Calculated properties

When a free-standing (-101) slab of monoclinic (P21/c) ZrO2 with 12 cation layers (bare) is calculated with r2SCAN+rVV10 (remark: not checked against measurements), the tensile (+) or compressive (−) surface stress along the cell's 5.23 Å axis is -3.61 N/m, the diagonal component of the surface stress tensor perpendicular to the 5.23 Å lattice vector (tension taken as positive) is 1.78 N/m and the magnitude of the surface stress fxy (x along the 5.23 Å cell edge) is 0.01 N/m.